Simulation summary

r2SCAN meta-GGA run on TiAlN2 in I41/amd, No. 141, Cl_{i} migration, at rest Cl takes a site of N and pushes that atom out, at the highest saddle for diffusion within the (001) plane, Cl next to 2 Al and 4 N and 3 Ti, host N displaced off the lattice sites finished: shortest chlorine-aluminum distance = 2.06 Å, shortest chlorine-nitrogen distance = 2.15 Å, shortest chlorine-titanium distance = 2.19 Å, off-center displacement of Cl from the vacancy at the nearest ideal N site = 0.81 Å